Calculated properties

When an ordered alloy with Si substituting for 1 of 8 N atoms in aluminum nitride AlN in No. 186 (hexagonal wurtzite, P3m1-symmetric Al8N7Si cell with no net charge, stretched along [0001], free of lateral and shear stress) is calculated with r2SCAN (remark: run without spin, though a magnetic state lies lower at the highest stress), the shortest Al-N distance (among the unstrained crystal's neighbours, at the highest stress) is 1.92 Å, the longest Al-N distance (among the unstrained crystal's neighbours, at the highest stress) is 2.32 Å, the shortest Al-Si distance (among the unstrained crystal's neighbours, at the highest stress) is 2.3 Å and the longest Al-Si distance (among the unstrained crystal's neighbours, at the highest stress) is 2.38 Å. We ran PBE0-D3(BJ) on gaseous Al(Me-amd)Cl2 (Me-amd: N,N'-dimethylacetamidinate) and found that its shortest Al-N distance (centre to ligand) is 1.894 Å, its longest Al-N distance (centre to ligand) is 1.897 Å, its Al-Cl distance (centre to ligand) is 2.108 Å, its intrinsic atomic orbital charge on the central Al is 1.09 e and its Bader charge on the central Al is 2.46 e. When gaseous Al(Me-amd) (name: (N,N'-dimethylacetamidinato)aluminium) is calculated with ωB97X-D3(BJ), the shortest Al-N distance (center to ligand) is 2.018 Å, the longest Al-N distance (center to ligand) is 2.025 Å and the N-Al-N angle is 65 degrees. When gaseous Al(NEtMe)3⁺ (doublet, cation of: tris(ethylmethylamido)aluminium) is calculated with ωB97X-D3(BJ), the shortest Al-N distance (center to ligand) is 1.746 Å, the longest Al-N distance (center to ligand) is 1.935 Å, the smallest N-Al-N angle is 110 degrees and the largest N-Al-N angle is 133 degrees.